Within r2SCAN meta-GGA, BaSrZrNbO6 (F-43m) is found to have a reflectivity (450 nm) of 8 %, a reflectivity (550 nm) of 6 %, a reflectivity (633 nm) of 1 % and a reflectivity (650 nm) of 1 %.